Calculated properties

Within rev-vdW-DF2, one scandium atom incorporated on the silicon sublattice of CoSi at 4.4 Å below the Co/Si-terminated (100) face (remark: this method missed its lab check on pure metals; the clean slab may be magnetic) is found to have a substitution energy of Sc for Si relative to bulk Sc and bulk Si of 0.77 eV. The band of the antisymmetric Mo-Cl stretch of Cl bonded to Al and Mo (mixed with the antisymmetric Al-Mo stretch of Mo bonded to four Al and four Cl; Al-Cl stretch of Cl bonded to Al and Mo; one mode per cell) at the reacting site after the step MoCl5 → MoCl4* + Cl* on bare Al(111) surface (1.1 nm² cell) was studied in PBEsol (remark: such values missed their lab check in r2SCAN+rVV10; the product may have lower forms), where its harmonic vibrational wavenumber ν̃ equals 329 1/cm. Within optB86b-vdW, a bilayer of GaSe-type Ga2SeTe (Te-Ga-Ga-Se from the bottom) on SnSe2 midway between AbC AccA and AbC BaaB stacking (sites lettered from the bottom, anions in capitals, strained to a common lattice) (remark: not checked against measurements; rough, as the gap is nearly or fully closed; sensitive to the choice of valence shells) is found to have an energy relative to AbC AccA stacking of 27.38 meV per unit cell and an interlayer separation measured between the facing planes of atoms of 3.329 Å. Within ωB97M-V//ωB97X-D3(BJ), the gas-phase oxidative addition of GeH₄ to Ru(CH₂CHCHCH₂)(CO)₂ to form RuH(CH₂CHCHCH₂)(GeH₃)(CO)₂ (remark: this method missed its lab check on transition metals' reaction enthalpies; a species has a lower, rearranged form) is found to have an enthalpy change of the reaction at 298 K of -111.7 kJ mol⁻¹, a reaction free energy ΔG at 100 °C and 1 bar of -53.4 kJ mol⁻¹, a reaction free energy ΔG at 200 °C and 1 bar of -37.6 kJ mol⁻¹, a reaction free energy ΔG at 300 °C and 1 bar of -21.9 kJ mol⁻¹ and a reaction free energy ΔG at 400 °C and 1 bar of -6.4 kJ mol⁻¹. Within RPBE//rev-vdW-DF2, the reaction N2H4* → 2 NH2* on Rh(211) precovered with 1.7 (MeCp) per nm² (1.78 nm² cell) (remark: the layer has a lower arrangement that the search missed; any barrier to entering the layer is left out) is found to have a transition-state level on the energy profile, with the gas-phase reactant as zero of -0.16 eV. orthorhombic Ca-Au compound CaAu₂ (Imma, #74) ((100) top surface, current in that plane and perpendicular to [010], single crystal with fully diffuse surfaces) was studied in r²SCAN + a Boltzmann size-effect model (remark: not checked against measurements; its bulk resistivity comes from a calculation that missed its lab check), where its ρ(295 K) of a square wire, w = h = 5 nm equals 41.2 uOhm cm, its ρ(295 K) of a square wire, w = h = 10 nm equals 26.7 uOhm cm and its ρ(295 K) of a square wire, w = h = 20 nm equals 19.2 uOhm cm. the aqueous conversion of [Co(C2H4O7P2)(H2O)3]⁻ (octahedral, quintet, ligand bound by 1 alcohol O and 2 phosphoryl O, protonated at phosphoryl O) to [Co(C2H5O7P2)(OH)(H2O)3]⁻ (octahedral, singlet, ligand bound by 2 phosphoryl O, protonated at alcohol O and phosphoryl O) (balanced by liquid water; ligand, in any protonation state: 1-hydroxyethane-1,1-diphosphonate) was studied in ωB97M-V/SMD//B3LYP-D4 with 12 explicit outer waters and a learned potential's vibrations (remark: not checked against measurements; unsure by about 10 kJ/mol; a ligand is largely a radical, so the oxidation state is only formal), where its standard-state Gibbs free energy change (25 °C) equals 11.0 kJ mol⁻¹. Within rev-vdW-DF2//r²SCAN+rVV10, the reaction 1/2 O2(g) → O(surface) on O/4H-SiC(112̄0) at 3.7 O per nm², starting from the bare surface (1.07 nm² cell) (remark: r2SCAN+rVV10 missed its lab check on metals; a lower structure may exist; a rebuilt layer, which a real surface needn't reach) is found to have a mean ΔE_rxn from zero up to this coverage of -4.03 eV and an avg. reaction energy, initial coverage 0.9 nm⁻², final coverage as stated of -4.38 eV. An Al–Al defect pair (Al_Si–Al_Si) in Si-I (net spin 1 μB at charge -1 and 0 μB at charge -2) was studied in HISS (remark: the pair isn't bound at some charges; such values missed their lab check), where its photoluminescence linewidth at 0 K for recombination of a valence-band hole with the defect in charge state -2 equals 0.19 eV. An O vacancy holding one H (charge 0; as H on metal; the missing O was bonded to 1 In and 3 Zn; nearest metals Zn at 1.9 Å, Zn at 2.1 Å, Zn at 2.3 Å, In at 2.5 Å and Ga at 3.7 Å) in amorphous InGaZnO4 (cooled at 270 K/ps) was studied in r2SCAN (remark: not checked against measurements; a learned potential made the glass; the structure isn't a minimum in HSE06; this form is never the stable one in HSE06), where its rms EPR linewidth ΔB_rms (whole pattern, In, Ga and H hyperfine structure) equals 548.8 mT, its rms width of the whole ESR spectrum from In, Ga and H hyperfine coupling with the dominant nucleus omitted equals 26.9 mT and its fractional spin participation ratio in a supercell of approximately 170 atoms equals 0.033. the gas-phase dissociative ionization e⁻ + La(NH2)(OiPr)2 → La(NH2)(OiPr) + OiPr⁺ (rearranged) + 2 e⁻ was studied in r²SCAN-D4//ωB97X-D3(BJ) (remark: not checked against measurements), where its thermodynamic energy threshold E_thr at 0 K equals 10.19 eV. germanium interstitial in amorphous AlN (mean over cells' lowest sites) was studied in PBEsol on r²SCAN geometries (remark: not checked against measurements; a learned potential made the glass; a charge between them is left out, as it didn't stay on the guest; inside a band), where its transition level (2+/4+) above Ev equals -0.09 eV. Within rev-vdW-DF2//r²SCAN+rVV10, the reaction O-H* + MgCp2 → O-Mg(C5H5)* + CpH (first ligand exchange) on hydroxylated monoclinic ZrO2(-111), with 4.5 bridging OH per nm² (1.33 nm² cell) (remark: not checked against measurements) is found to have an E_rxn (non-interacting reactants to non-interacting products) of -0.60 eV, an E(separated products) − E(separated reactants) at the best site found of -1.27 eV, an energy of the adsorbed products relative to the separated reactants, prior to desorption of -1.32 eV and an energy change on desorption of the product molecule (adsorbed → gas) of 0.71 eV. Within r2SCAN, zinc interstitial in amorphous HfO₂ (charge +2, mean over cells' lowest sites) (remark: this method missed its lab check; a learned potential made the glass) is found to have a nearest-neighbour distance from Zn of 1.90 Å. the product complex of the gas-phase abstraction Al(CH3CH(CH3)O)(CH3)2 + O → Al(CH3CH(CH2)O)(CH3)2 + OH (triplet) was studied in PW6B95-D3(BJ)//ωB97X-D3(BJ) (remark: not checked against measurements), where its H(298 K) − ΣH(free reactants, 298 K) equals -219.1 kJ mol⁻¹. The band of the antisymmetric N-H stretch of NH2 bonded to Si (the lower in wavenumber of 2 such; one mode per cell) at the reacting site before the step N-H* + SiMe3(NMe2) → N-SiMe3* + HNMe2 on amorphous Si₃N₄ at surface coverages of 4.3 nm⁻² for NH₂ and 4.3 nm⁻² for NH (1.2 nm² cell) was studied in rev-vdW-DF2 (remark: not checked against measurements; one small patch, and a learned potential made the glass), where its IR intensity per cell with the field normal to the surface equals 0.7 km/mol. Within r²SCAN+rVV10, trigonal hafnium sulfide (HfS₂) (P3̄m1, #164) (1T polytype, in shear on (0001) along [-1100], other stresses relaxed) (remark: the indices depend on the axes' setting, which may be turned 180° about c from the usual one) is found to have a ρv² of the slowest elastic wave under 10.5% shear strain of 0.3 GPa. Within ωB97M-V/SMD//B3LYP-D4, the breaking of the Ge-Si bond in a cluster model of SiGe, GeH₂F-SiH₃, on reaction with F⁻ in the aqueous phase (3 further explicit waters, etchant at 1 mol/L, direct path with no adduct) (remark: this method missed its lab check) is found to have a reactant-complex free energy at 25 °C, referenced to the free reactants of 37.2 kJ mol⁻¹, a Gibbs energy of the first transition state relative to the separated reactants (Ge-F forms, Ge-O forms and Ge-Si breaks, 25 °C) of 144.5 kJ/mol, a relative Gibbs energy ΔG of the intermediate (bond cleaved, incoming group bound to the central atom, 25 °C, separated reactants as zero) of 133.8 kJ mol⁻¹, a ΔG(separated reactants → TS2) at 25 °C (H transfer) of 135.4 kJ mol⁻¹ and a ΔGPC relative to isolated reactants (T = 25 °C) of -11.4 kJ mol⁻¹. layered hexagonal (held flat) AlN with Mg on 25% of the cation sites and Hf on 25% of the cation sites, with the dopants filling whole columns along c (stress-free, Al24Mg12Hf12N48 cell) was studied in r2SCAN (remark: not checked against measurements), where its cell parameter a equals 3.456 Å and its lattice constant c equals 4.413 Å. A neutral Y atom on Ga's site in GaN(0001̄)-(2×2)-Ga_ad, clean surface (1.05 nm² cell) was studied in r²SCAN+rVV10, where its mean length of the Y atom's bonds to the host (in an adatom's place) equals 2.18 Å, its average bond distance ⟨r⟩ to the surrounding host atoms for Y in the second atomic plane equals 2.25 Å, its mean Y-host bond length, fourth atomic layer equals 2.19 Å and its average Y–host bond length for Y in the sixth atomic layer equals 2.18 Å. the reaction MoHCp(CO)3* → MoH(CO)3* + (Cp)* on Mo(110) precovered with 1.7 (Cp) per nm² (1.75 nm² cell) was studied in rev-vdW-DF2 (remark: this method missed its lab check on clean surfaces' barriers; only an estimate, as no saddle converged; the clean surface's value is doubtful), where its change in transition-state energy from the clean surface, with both energies relative to the gas equals 0.28 eV. Within r²SCAN+rVV10, a Si atom (bonded to 2 H, and to 3 Co of the surface; one of 2 alike) of intact adsorbed Si2H6 on pristine Co(0001) (coverage 1.19 per nm²) (remark: partly dissociated, with a bond stretched by over 18%; at best metastable, as a reacted form is lower) is found to have a shortest Si–H bond of 1.48 Å, a Si-H bond length (max) of 1.70 Å, a closest Si–Co contact distance to the surface of 2.23 Å, a maximum bond length r_max(Si–Co_surf) of 2.27 Å and a vertical position with respect to the top non-H surface atom prior to adsorption of 1.8 Å. the aqueous equilibrium [Sn(C2H3O2)(OH)3(H2O)2] + C2H4O2 ⇌ [Sn(C2H3O2)2(OH)2(H2O)2] + H2O (ligand, in any protonation state: acetate) was studied in PBE0-D3(BJ)/SMD//B3LYP-D4 with 12 explicit outer waters (remark: not checked against measurements, and ωB97M-V/SMD's mean absolute error on binding constants is 2.5 log units), where its logarithm of the equilibrium constant (log_10 K) at 25 °C equals 0.3. Within r2SCAN, a Zn atom (bonded to 4 O; 2.89 Å from the defect) at interstitial H (charge -1; as H on metal; nearest metals Zn at 1.8 Å, Zn at 1.8 Å, Zn at 2.6 Å, Zn at 2.8 Å and Zn at 2.8 Å) in amorphous gallium zinc oxide with an atomic Ga:Zn ratio of 1:5 (remark: such values missed their lab check; a learned potential made the glass; usually not the lowest form at this charge) is found to have a C_Q(⁶⁷Zn) of 19.0 MHz and an EFG asymmetry parameter η of 0.79. Within r²SCAN+rVV10, RuCp2 adsorbed on bare amorphous HfO2 (coverage 0.84 per nm², intact) (remark: one small patch, and a learned potential made the glass) is found to have a shortest bond length between an C atom of the adsorbate and an Hf atom of the surface of 2.66 Å, a largest Δd(C-C) on adsorption of 0.031 Å and a maximum adsorption-induced Ru–C bond length change of -0.020 Å. Within r2SCAN, an O atom (bonded to 2 In and 1 Zn; 3.48 Å from the defect) at an O vacancy (charge +2; the missing O was bonded to 2 In, 1 Ga and 1 Zn; nearest metals In at 2.1 Å, Zn at 2.3 Å, Ga at 2.5 Å, In at 2.7 Å and In at 3.4 Å) in In-Ga-Zn oxide (amorphous, 4:2:3 metal atomic ratio) (remark: such values missed their lab check; a learned potential made the glass) is found to have a ¹⁷O quadrupolar coupling constant C_Q of 4.87 MHz and an EFG asymmetry parameter η of 0.26. Within HSE06, an Al–Sc defect pair (Al_Zr–Sc_Hf) in hafnium zirconium oxide (HfZrO₄) (Pc, #7) (polar orthorhombic phase, Hf and Zr in alternate (001) planes, charge -1, spin 1/2, about C1 symmetry, nucleus: Al with 6 O at 1.92 to 2.00 Å, part of the defect, 1.94 Å from the atom with the most spin) (remark: this charge is never the stable one) is found to have a ²⁷Al CQ of 2.99 MHz, an EFG asymmetry parameter η of 0.59, a spin-up minus spin-down electron count in the atom's Voronoi cell of -0.008 electrons, a s-orbital spin population in the atom's PAW sphere of -0.003 electrons, a p contribution to the site's PAW-sphere spin magnetisation of -0.005 electrons and an atomic d spin population ρd (PAW sphere) of -0.001 electrons. Ge on Y's site next to interstitial H in cubic Y2O3 (Ia-3) (charge -1, spin 1/2, on the Y site with 6 O at a mean 2.28 Å, about C1 symmetry, nucleus: Y with 6 O at 2.13 to 2.37 Å, 3.42 Å from the atom with the most spin) was studied in r²SCAN on HSE06 geometries (remark: this charge is never the stable one), where its spin-up minus spin-down electron count in the atom's Voronoi cell equals 0.037 electrons. Within ωB97M-V//ωB97X-D3(BJ), the gas-phase ion-pair formation e⁻ + YCl2(OSiMe3) → YCl2⁺ + OSiMe3⁻ + e⁻ (remark: not checked against measurements) is found to have a thermodynamic energy threshold E_thr at 0 K of 9.51 eV. The etch step (*O)3Si(OH) + HF(g) → (*O)2SiF(OH) + *OH (HF breaking the Si-O back bond, with a neighbouring group of the surface as the proton's relay) on amorphous SiO₂ surface with 1.4 free OH/nm² (at the Si that starts bonded to O at 1.62, O at 1.64, O at 1.64 and O at 1.66 Å, whose 1.64 Å bond breaks, 1.45 nm² cell) was studied in HSE06-D3(BJ)//r²SCAN+rVV10 (remark: r2SCAN+rVV10 missed its lab check on barriers; one patch of a glass that a learned potential made; one site of one small amorphous model; other bonds change too; the surface is metastable, as it has a lower form), where its ΔE‡ relative to the adsorbed reactants equals 1.63 eV, its energy of the transition state with respect to the infinitely separated reactants equals 1.05 eV and its backward activation energy Ea,b equals 2.05 eV. the gas-phase protolysis RuF5 + HCl → RuClF4 + HF was studied in transition-state theory with Eckart tunneling on r²SCAN-D4//ωB97X-D3(BJ) (remark: the same calculation in ωB97M-V missed its lab check on rates; in ωB97M-V at 300 °C it's limited by collisions, so only an upper bound; overstated, as the saddle lies below the reactants), where its log10 of the high-pressure-limit rate constant (cm³ molecule⁻¹ s⁻¹) at 100 °C equals -9.4, its log10 of the high-pressure-limit rate constant (cm³ molecule⁻¹ s⁻¹) at 200 °C equals -9.3, its log10 of the high-pressure-limit rate constant (cm³ molecule⁻¹ s⁻¹) at 300 °C equals -9.3 and its log10 of the high-pressure-limit rate constant (cm³ molecule⁻¹ s⁻¹) at 400 °C equals -9.3. aqueous [Cu(C₉H₆NO)(H₂O)₃]⁺ + e⁻ → [Cu(C₉H₆NO)(H₂O)] + 2 H₂O (ligand, in any protonation state: 8-hydroxyquinolinate) was studied in r²SCAN-D4/SMD//B3LYP-D4 with 12 explicit outer waters (remark: the method's mean absolute error on like measurements is 0.30 V), where its standard reduction potential vs. SHE equals -0.18 V.